| formula | space group | system | theory | remark | result |
|---|---|---|---|---|---|
| As₃Bi (0001) surface | R3̄m, No. 166 | 7.3 Å film | LDA | doubtful | work function 4.61 eV |
| AgCuLaY | F4̄3m, No. 216 | - | HSE06 | - | calculated band gap 0.00 eV |
| Al₄IrNiRu₄ | P4mm, No. 99 | - | TM | - | density of states within about 0.4 eV of the Fermi level 0.824 states/eV per atom |
| Cd₄S₃Te (112̄0) surface | R3m, No. 160 | 8.5 Å film | SG4 | - | calculated smallest direct gap 1.443 eV |
| TaNb6Co6 | R-3m | (10-11) surface, 12.6 Å film | PBEsol | - | mean distance to the nearest neighbour 2.494 Å; distance between the film's outermost nuclei 11.73 Å; shortest distance between two atoms 2.350 Å |
| AsCoSc₂ | Amm2, No. 38 | - | r2SCAN | - | volume 17.3 Å³/atom |
| K₄NbO₁₂Ta₃ | Im3̄m, No. 229 | neutral O vacancy (V_O) (next to 1 Nb and 1 Ta), 40-atom cell | vdW-DF-C09 | - | net spin moment of the cell 0.000 μB; largest spin moment on one atom 0.000 μB |
| MoN₂Na₄O₂ | P1̄, No. 2 | F substituting for O (F_O) (4-fold site), 1 in 8 | PBE0 | doubtful: differences from other cells or methods may come from unequal k-meshes, smearings or other settings | largest spin moment on one atom 0.340 μB |
| AuIrTi₄ | P4/mmm, No. 123 | - | PBEsol | - | density of states within about 0.2 eV of the Fermi level 0.499 states/eV per atom |
| LaTi₂Zn₉ | R3̄m, No. 166 | Zr substituting for Ti (Zr_Ti), 12.5% Zr | r2SCAN+rVV10 | - | density of states within about 0.4 eV of the Fermi level 0.404 states/eV per atom; spin polarisation near the Fermi level -8.47 %; net spin moment of the cell 12.07 μB; largest spin moment on one atom 1.271 μB |
| GeInN₂Ti₄ (112̄0) surface | P6̄m2, No. 187 | 7.6 Å film | r2SCAN | - | density of states within about 0.2 eV of the Fermi level 0.530 states/eV per atom |
| In₈P₃Sb₅ | R3m, No. 160 | neutral In vacancy (V_In) (site 8 of 8), 48-atom cell, from the pure elements | mBEEF | doubtful: it includes the strain energy of another functional's geometry | formation energy 3.04 eV |
| lanthanum pyrosilicate | P1, No. 1 | Se substituting for O (Se_O) (site 1 of 14), 1 in 28 | r2SCAN+rVV10 | doubtful: it includes the strain energy of another functional's geometry | substitution energy 4.42 eV |
| KTlCu2Cl4 | I222 | (010) surface, 11.0 Å film | WC | - | electron affinity 3.00 eV |
| NbPd₂Pt₄ | C2/m, No. 12 | - | HSE12 | - | calculated band gap 0.00 eV |
| TaMn2Cr3 | Amm2 | - | PET-OMat-S (machine-learned potential) | - | shear modulus (Hill average) 102.0 GPa; Young's modulus (Hill average) 262.6 GPa; highest zone-centre vibration of the computed cell 300.4 cm⁻¹; energy of mixing from TaCr5 and TaMn5 in the Cmmm structure -36.07 meV/atom; Poisson's ratio (Hill average) 0.287; longitudinal speed of sound in a polycrystal 5.865 km/s |
| Mg2GeO4 | I41/amd | Ni substituting for Mg, 1 in 8 | LDA | doubtful: it includes the strain energy of another functional's geometry | substitution energy 4.74 eV |
| InNiO₃ (112̄0) surface | R3c, No. 161 | 7.8 Å film | r2SCAN+rVV10 | - | net magnetic moment 0.20 μB/atom |
| RuSeTe | P2₁3, No. 198 | - | r2SCAN | - | volume 20.0 Å³/atom |
| beta-AuTi₃ | - | Hf substituting for Au (Hf_Au), 1 in 8 | GAM | doubtful: it includes the strain energy of another functional's geometry | substitution energy 1.55 eV |
| Sr2CaPd3Sb4 | C222 | Li substituting for Pd (8-fold site), 1 in 9 | r2SCAN | - | lattice constant a 6.591 Å; lattice constant b 6.586 Å; lattice constant c 11.97 Å; mean distance from the doped site to its 8 nearest neighbours 3.196 Å; change in volume per atom 1.415 % |
| La4Cu4O4SSe3 | P4mm | neutral O vacancy, 32-atom cell | GW (G₀W₀@r2SCAN) | doubtful | calculated widest gap near the Fermi level 1.741 eV |
| zinc metagermanate ilmenite | - | Pt substituting for Zn (Pt_Zn), 1 in 8 | LDA | - | net spin moment of the cell 2 μB; largest spin moment on one atom 1.265 μB |
| RhCo | P4/mmm | (101) surface, 10.5 Å film | HSE06 | doubtful: the run may have ended in a false, metastable or unconverged electronic or spin state | net magnetic moment 1.64 μB/atom |
| AgCuHgS₄Si | Pc, No. 7 | - | HSE06 | - | formation energy -0.47 eV/atom |
| Cu₂GeHgS₃Te (0 1 0) surface | Cm, No. 8 | 11.9 Å film | PBEsol | - | electron affinity 4.82 eV |
| AlPd₅Ta | P4/mmm, No. 123 | vanadium substituting for Ta, 1 in 4 | r2SCAN | - | density of states within about 0.4 eV of the Fermi level 0.179 states/eV per atom; spin polarisation near the Fermi level 27.38 %; net spin moment of the cell 1.933 μB; largest spin moment on one atom 1.895 μB |
| Ge₃SSn₂Te₄ | Cm, No. 8 | Bi substituting for Ge (Bi_Ge) (6-fold site), 1 in 9 | rev-vdW-DF2 | doubtful: it includes the strain energy of another functional's geometry | substitution energy 0.34 eV |
| BaCuIrRh | R3m, No. 160 | - | LDA | - | net magnetic moment 0.00 μB/atom |
| In₆Rh₅ (0 0 1) surface | Immm, No. 71 | 6.8 Å film | PBEsol | - | work function 4.57 eV |
| PbS₅Sn₄ (1 0 0) surface | I4, No. 79 | 4.6 Å film | PBEsol | doubtful: the cells may differ in a second way, such as a distortion that only some of them made, so their differences needn't come from the stated change | calculated band gap 0.17 eV |
| AgCu₃Ti₂ | P3m1, No. 156 | - | EAM (force field) | - | volume 15.1 Å³/atom |